DFT results

crystal, space group, system, functional, result
tetragonal ordered NaMo₀.₅W₀.₅In₂F₆, I4/mmm, -, LDA, density of electronic states g(E) within roughly 0.4 eV on either side of the Fermi level 0.145 states/eV per atom; spin polarization near the Fermi level -59.95 %; maximum local spin moment 2.269 μB
hexagonal Ti₅Ge₃N, P6₃/mcm, -, vdW-DF3-opt1, density of electronic states g(E) within roughly 0.4 eV on either side of the Fermi level 0.585 states/eV per atom
triclinic MoCrTi₂C₄, P1̄, "neutral vacancy on the Ti sublattice, 32-atom cell", r²SCAN+rVV10, density of electronic states g(E) within roughly 0.4 eV on either side of the Fermi level 0.343 states/eV per atom; spin polarization near the Fermi level 2.35 %; M_tot per cell 0.114 μB; maximum local spin moment 1.836 μB
hexagonal TiS, P6̄m2, "Cu substituting for Ti, 1 in 18", r2SCAN, density of electronic states g(E) within roughly 0.4 eV on either side of the Fermi level 0.393 states/eV per atom
tetragonal BiCu₃S₄, I4̄2m, "neutral interstitial H, 32-atom cell", PBEsol, density of electronic states g(E) within roughly 0.4 eV on either side of the Fermi level 0.534 states/eV per atom
tetragonal Ru₄YP₂, P4₂/mnm, -, r²SCAN+rVV10, density of electronic states g(E) within roughly 0.4 eV on either side of the Fermi level 0.712 states/eV per atom
tetragonal CuRuNb, I4mm, "Hf substituting for Nb, 1 in 9", r2SCAN, density of electronic states g(E) within roughly 0.4 eV on either side of the Fermi level 0.468 states/eV per atom
orthorhombic Ni₃Co₃Si₄, Pmm2, "Au substituting for Ni (next to 2 Co, 3 Ni and 6 Si), 1 in 12", LDA, density of electronic states g(E) within roughly 0.4 eV on either side of the Fermi level 0.780 states/eV per atom; spin polarization near the Fermi level -10.11 %; M_tot per cell 2.812 μB; maximum local spin moment 0.431 μB
monoclinic ordered TaW₁.₅Mo₀.₅N₃, Cm, "neutral vacancy on the N sublattice (next to 1 Ta and 5 W), 36-atom cell", HSE06, density of electronic states g(E) within roughly 0.4 eV on either side of the Fermi level 0.302 states/eV per atom
tetragonal Al₂PtRhFe₂Ti₂, P4̄m2, "Sn substituting for Al, 1 in 8", PBEsol, density of electronic states g(E) within roughly 0.4 eV on either side of the Fermi level 0.524 states/eV per atom; spin polarization near the Fermi level 44.65 %; M_tot per cell 4.959 μB; maximum local spin moment 1.039 μB
tetragonal InPd₂Hf, P4/mmm, under +1.6% of biaxial strain in the (001) plane (on the ordered crystal's own axes), PBEsol, density of electronic states g(E) within roughly 0.4 eV on either side of the Fermi level 0.543 states/eV per atom
AgMnTiS4, Imma, "neutral Ti-on-Mn antisite, 28-atom cell", PBEsol, density of electronic states g(E) within roughly 0.4 eV on either side of the Fermi level 0.507 states/eV per atom; spin polarization near the Fermi level 9.25 %; M_tot per cell 4.598 μB; maximum local spin moment 3.332 μB
tetragonal IrCs₂Cl₄Br₂, I4/mmm, -, LDA, density of electronic states g(E) within roughly 0.4 eV on either side of the Fermi level 0.719 states/eV per atom; spin polarization near the Fermi level -22.41 %; maximum local spin moment 0.552 μB
tetragonal ZnIr₃V₂, P4/mmm, -, HSE06, density of electronic states g(E) within roughly 0.4 eV on either side of the Fermi level 0.627 states/eV per atom
L10 PdMn, P4/mmm, "Bi substituting for Mn, 1 in 16", r2SCAN, density of electronic states g(E) within roughly 0.4 eV on either side of the Fermi level 0.333 states/eV per atom; spin polarization near the Fermi level 2.98 %; M_tot per cell 4.085 μB; maximum local spin moment 4.285 μB
cubic NiRuY₂, Fm3̄m, "neutral vacancy on the Ru sublattice, 32-atom cell", HSE06, density of electronic states g(E) within roughly 0.4 eV on either side of the Fermi level 0.470 states/eV per atom